Simulation summary

When decohesion at a (111) layer of tin atoms substituting for copper in copper (No. 225) (Sn areal density 2.01 nm⁻², i.e. 1 per 9 in-plane primitive cells, uncharged cell, interlayer spacing 2.06 Å at the cut) is calculated with r²SCAN, the unrelaxed W$_{sep}$ at large separation is 2.789 J/m2.